Task: estimate the r2SCAN result for an O atom (bonded to 2 In and 2 Zn; 3.16 Å from the defect) at interstitial H (charge +1; as a hydroxyl; nearest metals Zn at 2.5 Å, In at 2.5 Å, In at 2.8 Å, In at 2.9 Å and Ga at 2.9 Å) in In-Ga-Zn oxide (amorphous, 3:1:2 metal atomic ratio) (remark: such values missed their lab check; a learned potential made the glass).
Answer: oxygen-17 quadrupolar coupling C_Q -2.92 MHz and ηQ 0.77

Task: estimate the HSE06 on r2SCAN geometries result for an O atom (bonded to 1 In and 2 Ga; 3.95 Å from the defect) at interstitial H (charge +1; as a hydroxyl; nearest metals Ga at 2.3 Å, Zn at 2.3 Å, Ga at 2.4 Å, Ga at 2.5 Å and In at 2.8 Å) in In-Ga-Zn oxide (amorphous, 1:4:1 metal atomic ratio) (remark: such values missed their lab check; a learned potential made the glass).
Answer: oxygen-17 quadrupolar coupling C_Q 5.55 MHz

Task: estimate the LAK on r2SCAN geometries result for an O atom (neighbours Ga at 1.86 Å (which has 3 O), Zn at 1.94 Å (4 O), In at 2.05 Å (6 O); 3.19 Å from the defect) at an O vacancy holding one H (charge -1; as H on metal; the missing O was bonded to 1 Ga and 2 Zn; nearest metals Zn at 1.4 Å, Ga at 1.8 Å, Zn at 2.0 Å, Zn at 3.4 Å and In at 3.6 Å) in In-Ga-Zn oxide (amorphous, 1:1:4 metal atomic ratio) (remark: such values missed their lab check; a learned potential made the glass; it may ionize in a larger cell; metals trap two of the electrons, and in HSE06 such forms are almost never as stable as charge +1).
Answer: oxygen-17 quadrupolar coupling C_Q 4.62 MHz and ηQ 0.85

Q: What does LAK on r2SCAN geometries give for an O atom (bonded to 3 In and 1 Zn at 1.92 to 2.28 Å) in amorphous In-Zn-O with In:Zn = 1:3 (defect-free, quenched sample 7) (remark: such values missed their lab check; a learned potential made the glass)?
A: The oxygen-17 quadrupolar coupling C_Q is -1.63 MHz.

Q: What does LAK on r2SCAN geometries give for an O atom (bonded to 1 In and 3 Zn; 3.49 Å from the defect) at interstitial H (charge -1; as a hydroxyl; nearest metals Zn at 2.4 Å, Zn at 2.4 Å, Zn at 2.7 Å, Zn at 2.7 Å and Zn at 3.0 Å) in amorphous In-Zn oxide (In:Zn = 1:5) (remark: such values missed their lab check; a learned potential made the glass; it may ionize in a larger cell; metals trap two of the electrons, and in HSE06 such forms are almost never as stable as charge +1; includes a lasting rearrangement of the glass)?
A: The oxygen-17 quadrupolar coupling C_Q is -2.40 MHz.

Q: What does r2SCAN give for an O atom (bonded to 2 In and 1 Ga; 1.58 Å from the defect) at interstitial H (charge +1; as a hydroxyl; nearest metals Zn at 2.4 Å, Zn at 2.4 Å, In at 2.6 Å, Ga at 2.7 Å and In at 2.9 Å) in In-Ga-Zn oxide (amorphous, 5:1:6 metal atomic ratio) (remark: such values missed their lab check; a learned potential made the glass)?
A: The oxygen-17 quadrupolar coupling C_Q is 3.00 MHz and the ηQ is 0.64.

Q: What does HSE06 on r2SCAN geometries give for an O atom (bonded to 3 Ga; 2.83 Å from the defect) at an O vacancy with one H 2.5 Å away (charge -1; as H on metal; the missing O was bonded to 1 In and 2 Zn; the metals nearest to the vacant site are Zn at 1.2 Å, In at 1.9 Å, Zn at 2.8 Å, Ga at 3.1 Å and Ga at 3.4 Å) in reduced-density amorphous InGaZnO₄ (ρ = 5.24 g cm⁻³) (remark: such values missed their lab check; a learned potential made the glass; metals trap two of the electrons, and in HSE06 such forms are almost never as stable as charge +1)?
A: The oxygen-17 quadrupolar coupling C_Q is 5.66 MHz.

Q: What does r2SCAN with semicore states give for an O atom (bonded to 2 Ga and 1 Zn at 1.83 to 2.02 Å) in amorphous Ga-Zn-O with Ga:Zn = 2:1 (defect-free, quenched sample 7) (remark: such values missed their lab check; a learned potential made the glass)?
A: The oxygen-17 quadrupolar coupling C_Q is 5.06 MHz.

Task: estimate the LAK on r2SCAN geometries result for an O atom (bonded to 1 Ga and 2 Zn; 2.47 Å from the defect) at interstitial H (charge -1; as H on metal; nearest metals In at 1.8 Å, Zn at 1.9 Å, Zn at 2.5 Å, Zn at 3.0 Å and Zn at 3.0 Å) in In-Ga-Zn oxide (amorphous, 1:3:6 metal atomic ratio) (remark: such values missed their lab check; a learned potential made the glass; usually not the lowest form at this charge).
Answer: oxygen-17 quadrupolar coupling C_Q 5.35 MHz

Task: estimate the r2SCAN result for an O atom (bonded to 4 In; 3.27 Å from the defect) at two interstitial H from a split H2 (charge 0; as one H on metal and a hydroxyl; the metals nearest to either H are In at 1.8 Å, Ga at 2.6 Å, In at 2.7 Å, In at 2.7 Å and In at 2.8 Å) in amorphous In-Ga-O with In:Ga = 2:1 (remark: such values missed their lab check; a learned potential made the glass).
Answer: oxygen-17 quadrupolar coupling C_Q 3.09 MHz and ηQ 0.36

Q: What does LAK on r2SCAN geometries give for an O atom (bonded to 1 In and 2 Zn; 3.89 Å from the defect) at interstitial H (charge -1; as H on metal; nearest metals Zn at 1.6 Å, In at 1.9 Å, In at 3.1 Å, In at 3.3 Å and Zn at 3.5 Å) in In-Ga-Zn oxide (amorphous, 2:1:3 metal atomic ratio) (remark: such values missed their lab check; a learned potential made the glass; usually not the lowest form at this charge)?
A: The oxygen-17 quadrupolar coupling C_Q is 3.42 MHz.

Q: What does LAK on r2SCAN geometries give for an O atom (bonded to 4 In at 2.13 to 2.30 Å) in In-Ga-Zn oxide (amorphous, 10:1:1 metal atomic ratio) (defect-free, quenched sample 5) (remark: such values missed their lab check; a learned potential made the glass)?
A: The oxygen-17 quadrupolar coupling C_Q is -2.20 MHz.

Task: estimate the LAK on r2SCAN geometries result for an O atom (neighbours Ga at 1.83 Å (which has 5 O), Ga at 1.89 Å (4 O), Ga at 1.94 Å (5 O); 3.16 Å from the defect) at an O vacancy holding one H (charge +1; as H on metal; the missing O was bonded to 3 Ga; nearest metals Ga at 1.7 Å, Ga at 2.1 Å, Ga at 2.3 Å, Ga at 3.3 Å and Ga at 3.3 Å) in Ga₂O₃ in the amorphous phase (remark: such values missed their lab check; a learned potential made the glass).
Answer: oxygen-17 quadrupolar coupling C_Q 5.31 MHz and ηQ 0.26

Q: What does r2SCAN with semicore states give for an O atom (bonded to 1 In and 2 Ga at 1.82 to 2.09 Å) in amorphous In-Ga-O with In:Ga = 1:1 (defect-free, quenched sample 6) (remark: such values missed their lab check; a learned potential made the glass)?
A: The oxygen-17 quadrupolar coupling C_Q is 5.09 MHz.

Q: What does LAK on r2SCAN geometries give for an O atom (bonded to 3 In and 1 Ga; 3.14 Å from the defect) at an O vacancy holding two H (charge +2; as one H on metal and a hydroxyl; the missing O was bonded to 2 Ga; nearest metals Ga at 1.8 Å, Ga at 2.0 Å, Ga at 2.7 Å, In at 3.3 Å and In at 3.5 Å) in amorphous In-Ga-O with In:Ga = 1:2 (remark: such values missed their lab check; a learned potential made the glass)?
A: The oxygen-17 quadrupolar coupling C_Q is 1.27 MHz.

Q: What does HSE06 on r2SCAN geometries give for an O atom (of a hydroxyl; neighbours In at 2.23 Å (which has 5 O), In at 2.31 Å (5 O), In at 2.38 Å (5 O); H at 0.980 Å; 0.98 Å from the defect) at interstitial H (charge +1; as a hydroxyl; nearest metals In at 2.6 Å, In at 2.7 Å, In at 2.8 Å, In at 2.9 Å and In at 2.9 Å) in In₂O₃ in the amorphous phase (remark: such values missed their lab check; a learned potential made the glass)?
A: The oxygen-17 quadrupolar coupling C_Q is -5.77 MHz and the ηQ is 0.55.